At the r2SCAN with semicore states level, an O atom (bonded to 2 Ga and 1 Zn at 1.82 to 1.94 Å) in InGaZnO$_4$ (amorphous, low density, 5.24 g/cm³) (no defects, quench #8) (remark: such values missed their lab check; a learned potential made the glass) shows a C_Q(¹⁷O) of 6.13 MHz.

According to LAK on r2SCAN geometries, an O atom (bonded to 2 In and 2 Zn at 1.89 to 2.16 Å) in amorphous In-Ga-Zn-O (In:Ga:Zn = 4:2:3) (no defects, quench #4) (remark: such values missed their lab check; a learned potential made the glass) has a C_Q(¹⁷O) of -2.18 MHz.

According to HSE06 on r2SCAN geometries, an O atom (bonded to 2 Ga and 1 Zn; 2.87 Å from the defect) at interstitial H (charge -1; as H on metal; nearest metals Zn at 1.6 Å, Zn at 1.8 Å, Zn at 1.9 Å, Zn at 3.3 Å and Zn at 3.4 Å) in non-crystalline Ga-Zn oxide of metal composition Ga:Zn = 1:5 (remark: such values missed their lab check; a learned potential made the glass; usually not the lowest form at this charge; the sign means little, as η is near 1) has a C_Q(¹⁷O) of -4.62 MHz.

According to r2SCAN with semicore states, an O atom (bonded to 3 Ga at 1.89 to 1.91 Å) in amorphous In-Ga-Zn-O (In:Ga:Zn = 1:1:2) (no defects, quench #2) (remark: such values missed their lab check; a learned potential made the glass) has a C_Q(¹⁷O) of 5.56 MHz.

According to HSE06 on r2SCAN geometries, an O atom (bonded to 2 In and 2 Ga; 3.42 Å from the defect) at an O vacancy (charge +2; the missing O was bonded to 3 In and 1 Ga; nearest metals Ga at 2.1 Å, In at 2.5 Å, In at 2.5 Å, In at 2.6 Å and Zn at 2.8 Å) in amorphous In-Ga-Zn-O (In:Ga:Zn = 4:1:1) (remark: such values missed their lab check; a learned potential made the glass) has a C_Q(¹⁷O) of 3.55 MHz.

According to r²SCAN, an O atom (bonded to 3 In and 1 Ga at 1.89 to 2.44 Å) in amorphous In-Ga-Zn oxide (In:Ga:Zn = 3:1:1) (defect-free, quenched sample 1) (remark: such values missed their lab check; a learned potential made the glass) has a C_Q(¹⁷O) of 2.06 MHz and an asymmetry parameter η of the electric field gradient tensor of 0.50.

According to HSE06 on r2SCAN geometries, an O atom (bonded to 3 In at 2.07 to 2.13 Å) in non-crystalline In-Ga oxide of metal composition In:Ga = 3:1 (no defects, quench #2) (remark: such values missed their lab check; a learned potential made the glass) has a C_Q(¹⁷O) of 6.28 MHz.

According to r²SCAN, an O atom (bonded to 2 In and 2 Zn; 3.82 Å from the defect) at an O vacancy holding one H (charge +1; as H on metal; the missing O was bonded to 2 In, 1 Ga and 1 Zn; nearest metals Ga at 1.8 Å, In at 2.1 Å, Zn at 2.5 Å, In at 2.5 Å and In at 3.6 Å) in amorphous In-Ga-Zn-O (In:Ga:Zn = 2:3:1) (remark: such values missed their lab check; a learned potential made the glass) has a C_Q(¹⁷O) of -1.49 MHz and an asymmetry parameter η of the electric field gradient tensor of 0.28.

According to r²SCAN, an O atom (bonded to 2 In and 2 Zn at 1.94 to 2.32 Å) (the lower in coupling of 2 such) in amorphous In-Ga-Zn oxide (In:Ga:Zn = 2:1:3) (defect-free, quenched sample 2) (remark: such values missed their lab check; a learned potential made the glass) has a C_Q(¹⁷O) of -1.87 MHz and an asymmetry parameter η of the electric field gradient tensor of 0.55.

According to r2SCAN with semicore states, an O atom (bonded to 1 In, 2 Ga and 1 Zn at 1.85 to 2.25 Å) in amorphous In-Ga-Zn oxide (In:Ga:Zn = 2:1:2) (defect-free, quenched sample 2) (remark: such values missed their lab check; a learned potential made the glass) has a C_Q(¹⁷O) of 3.03 MHz.

According to LAK on r2SCAN geometries, an O atom (bonded to 3 In and 1 Ga; 3.23 Å from the defect) at interstitial H (charge +1; as a hydroxyl; nearest metals Zn at 2.4 Å, In at 2.5 Å, In at 2.8 Å, Ga at 2.9 Å and Zn at 2.9 Å) in amorphous In-Ga-Zn-O (In:Ga:Zn = 1:3:2) (remark: such values missed their lab check; a learned potential made the glass) has a C_Q(¹⁷O) of -2.53 MHz.

At the LAK on r2SCAN geometries level, an O atom (bonded to 3 In and 1 Ga at 1.89 to 2.24 Å) in amorphous In-Ga-Zn-O (In:Ga:Zn = 2:1:1) (no defects, quench #5) (remark: such values missed their lab check; a learned potential made the glass) shows a C_Q(¹⁷O) of -3.23 MHz.